Simulation summary

amorphous form of InGaZnO4, Ga atom (bonded to 5 O; 3.92 Å from the defect) at an O vacancy holding one H (charge -1; as H on metal; the missing O was bonded to 2 Ga and 1 Zn; nearest metals Ga at 1.6 Å, Zn at 1.6 Å, Ga at 1.9 Å, Zn at 3.6 Å and Ga at 3.8 Å); HSE06 on r2SCAN geometries (remark: such values missed their lab check; a learned potential made the glass; metals trap two of the electrons, and in HSE06 such forms are almost never as stable as charge +1; includes a lasting rearrangement of the glass); ⁷¹Ga quadrupole coupling constant (C_Q) -17.0 MHz